DFT results

Heusler TiNi2In | PET-OMAD-S (machine-learned potential) | modulus of rigidity (Hill average) 43.27 GPa | VRH Young's modulus 118.8 GPa | single-crystal elastic constant C11 185.2 GPa | single-crystal elastic constant C12 140.7 GPa | single-crystal elastic constant C44 67.35 GPa | ν_VRH 0.373
Zn5S2Se2Te (space group R3m, rhombohedral) | DFT-PBEsol | modulus of rigidity (Hill average) 29.20 GPa | VRH Young's modulus 76.20 GPa | single-crystal elastic constant C11 106.6 GPa | single-crystal elastic constant C12 48.03 GPa | single-crystal elastic constant C13 38.20 GPa
Pb3SeTe2 (space group P-3m1, trigonal) | PET-OMAD-S (machine-learned potential) | modulus of rigidity (Hill average) 20.14 GPa | VRH Young's modulus 52.22 GPa | single-crystal elastic constant C11 69.03 GPa | single-crystal elastic constant C12 21.87 GPa | single-crystal elastic constant C13 36.90 GPa | single-crystal elastic constant C33 54.93 GPa
LiAgAlGaS4 (space group I-4, tetragonal) | DFT-PBEsol | modulus of rigidity (Hill average) 22.36 GPa | VRH Young's modulus 59.70 GPa | maximum zone-centre phonon frequency ω_max of the modelled cell 445.4 cm^-1 | ΔH_mix relative to LiAgAl2S4 (I-42m) and LiAgGa2S4 (I-42m) 1.025 meV atom⁻¹ | ν_VRH 0.335 | polycrystalline longitudinal sound velocity 5.058 km s⁻¹
Ba2La2Ag2SeS5 (space group Cm, monoclinic) | SevenNet-0 (machine-learned potential) | modulus of rigidity (Hill average) 19.00 GPa | VRH Young's modulus 50.07 GPa | ν_VRH 0.318 | polycrystalline longitudinal sound velocity 3.745 km s⁻¹ | v_t (polycrystal) 1.936 km s⁻¹ | elastic-constant Debye temperature T_D 213.8 K
In2B2NSb3 (space group P3m1) | PET-OMAD-S (machine-learned potential) | modulus of rigidity (Hill average) 18.14 GPa | VRH Young's modulus 49.65 GPa | single-crystal elastic constant C11 135.5 GPa | single-crystal elastic constant C12 53.34 GPa | single-crystal elastic constant C13 30.40 GPa | single-crystal elastic constant C33 88.05 GPa
BaSrCa2O4 (space group P4/mmm, tetragonal) | DFT-PBEsol | modulus of rigidity (Hill average) 56.18 GPa | VRH Young's modulus 140.8 GPa | maximum zone-centre phonon frequency ω_max of the modelled cell 374.6 cm^-1 | ν_VRH 0.253 | polycrystalline longitudinal sound velocity 6.053 km s⁻¹ | v_t (polycrystal) 3.479 km s⁻¹
ScHfAl4 (space group F-43m, cubic) | PET-OMat-S (machine-learned potential) | modulus of rigidity (Hill average) 85.81 GPa | VRH Young's modulus 201.7 GPa | single-crystal elastic constant C11 221.4 GPa | single-crystal elastic constant C12 44.68 GPa | single-crystal elastic constant C44 84.15 GPa | ν_VRH 0.175